HSE06@PBE run on LiGaGe-type ZnLiSb finished: theoretical E_gap = 0.93 eV
WC run on hexagonal Gd2O3 (P-3m1, #164), (0001)-oriented surface, 11.9-Å-thick slab finished: maximum atom-resolved spin moment = 6.889 μB
MACE-MPA-0 (machine-learned potential) run on Ni4CoSi10 (Immm, #71), Ag incorporated on the Ni sublattice (site 2 of 2), 1 in every 8 substituted finished: energy of substitution = 3.52 eV
GFN1-xTB (tight binding) run on ordered Sn0.1Si0.4Ge0.5 (I-4, #82) finished: G_VRH = 36.41 GPa, E_VRH = 94.26 GPa, c11 = 118.4 GPa, c12 = 51.61 GPa, c13 = 58.74 GPa, c33 = 112.7 GPa
PBEsol run on ordered Mg0.6Zn0.4O (C2/m, #12) finished: lowest zone-center optical phonon frequency (negative if imaginary) = 135.9 cm^-1
GLLB-SC run on GeTe, two-dimensional structure finished: theoretical E_gap = 1.45 eV
PBEsol run on AlScGaInO6 (Cm, #8) finished: V/N = 11.8 Å³ per atom
HSE06+D3(BJ) run on SnO2 (P3121, #152), (0001)-oriented surface, 8.3-Å-thick slab finished: CBM depth below vacuum = 5.18 eV [measured: SnO2 (P42/mnm): electron affinity 4.8 eV]